Simulation summary

When the (0001) hexagonal TiMo2In2C2 surface (P63/mmc) is calculated with the study of adsorption in HSE06+D4 (starting from r2SCAN's structures), the H adsorption energy (HSE06+D4) is -0.07 eV.
We ran the study of adsorption in HSE06+D4 (starting from r2SCAN's structures) on the (100) surface of Zr7ReN8 (Fm-3m) and found that its H adsorption energy (HSE06+D4) is -1.39 eV.
We ran the study of adsorption in HSE06+D4 (starting from r2SCAN+rVV10's structures) on the (110) orthorhombic CdIn2GeP4 surface (Pmn21) and found that its H adsorption energy (HSE06+D4) is 0.39 eV.
When the (001) tetragonal Hf2CuGe2PS surface (P4/nmm) is calculated with the study of adsorption in HSE06+D4 (starting from r2SCAN's structures), the H adsorption energy (HSE06+D4) is 0.80 eV, the ΔE_ads(CO) at the HSE06-D4 level is -0.62 eV and the difference in adsorption energies (H minus CO) at the HSE06-D4 level is 1.42 eV.